Calculated properties

| compound | symmetry | case | method | remark | result |
|---|---|---|---|---|---|
| gaseous HNO3 | - | name: nitric acid | binary-encounter-Bethe (BEB) theory on Hartree-Fock orbitals with an ωB97M-V threshold | - | peak electron-impact total ionization cross section (TICS) 5.41 Å² |
| free-standing (001) slab of polar orthorhombic (Pca21) Hf0.5Zr0.5O2 with 6 cation layers | - | polar axis c, Hf and Zr in alternate planes, at -3% biaxial strain, with 1 × (OH⁻ added on the positive face and H⁺ added on the negative face) per 25 Å² cell | HSE06 on r2SCAN+rVV10 geometries | not checked against measurements; sensitive to the arrangement of H; the k-mesh can miss a band edge | electron affinity χ of the positively poled surface, referenced to the bulk conduction band minimum 1.76 eV; Eea relative to the bulk conduction-band edge (negatively polarised face) 2.35 eV |
| MoCl5 on the Mo/Si-terminated (110) surface of tetragonal MoSi2 | - | - | RPBE//rev-vdW-DF2 | the same calculation in rev-vdW-DF2 missed its lab check on binding energies | harmonic-oscillator adsorption free energy at 10 Pa, 200 °C -2.33 eV; harmonic-oscillator adsorption free energy at 10 Pa, 300 °C -2.04 eV; harmonic-oscillator adsorption free energy at 10 Pa, 400 °C -1.74 eV |
| added Ir atom in a-HfO2 | - | charge +1, mean over cells | DD-PBE0 on r2SCAN geometries | not checked against measurements; a learned potential made the glass; a lower path may be missing | barrier to diffuse 10 Å from its lowest-energy site 3.99 eV |
| silicon (111) surface with one CH3 bonded to every outermost atom | - | surface C atom (bonded to 3 H and Si; level with the surface's top heavy atom; one of 9 alike) | r2SCAN ΔSCF on r2SCAN+rVV10 geometries | - | C 1s CEBE (vs. vacuum, calibrated to one measured line) 288.08 eV |
| Ru (0001), bare | - | (2,4-dimethylpentadienyl)(ethylcyclopentadienyl)ruthenium adsorbed on a full inhibitor layer of 3-hexyne (bound by hexyne → C6H9* + ½ H2; 3.2 per nm²), 1.57 nm² cell, gas at 10 Pa | transition-state theory on optB88-vdW//r2SCAN+rVV10 | not checked against measurements; with estimated vibrations | log10(θ) at adsorption-desorption equilibrium for the intact molecule, 250 °C, reactions ignored -7.4 |
| the gas-phase dissociative electron attachment e⁻ + BOCl → BO + Cl⁻ | - | - | ωB97M-V//ωB97X-D3(BJ) | not checked against measurements | 0 K thermochemical threshold energy 1.68 eV |
| surface decomposition of Al(C2H5)* to Al* + C2H5* on the mixed Al/Rh termination of RhAl(110) | - | - | rev-vdW-DF2 | this method puts whole depositions too far uphill | energy change of the surface reaction, each species adsorbed on its own 0.88 eV |
| ion-pair process e⁻ + Ru(CO)4 → [Ru(CO)3]⁻ + [CO]⁺ + e⁻ (gas phase) | - | - | r2SCAN-D4//ωB97X-D3(BJ) | not checked against measurements | 0 K thermochemical threshold energy 13.72 eV |
| gaseous SiMe3(OEt)⁺ | - | doublet, cation of: ethoxytrimethylsilane | ωB97X-D3(BJ) | - | zero-point vibrational energy (ZPVE) 4.911 eV |
| B-Ta2O5 | C2/c | Ir on Ta's site | DD-RSH-CAM | - | nearest-neighbour Ir–O distance, charge state +3 1.78 Å; off-centre displacement of the Ir atom at charge +3 0.15 Å; nearest-neighbour Ir–O distance, charge state +2 1.78 Å; off-centre displacement of the Ir atom at charge +2 0.20 Å; nearest-neighbour Ir–O distance, charge state +1 1.77 Å; off-centre displacement of the Ir atom at charge +1 0.13 Å |
| anatase TiO2(101) with 3.4 HCl per nm² adsorbed on the clean surface | - | 1.16 nm² cell | HSE06//r2SCAN+rVV10 | - | highest occupied state of the slab relative to the vacuum level -8.66 eV; LUMO energy of the slab with respect to the vacuum level -5.29 eV |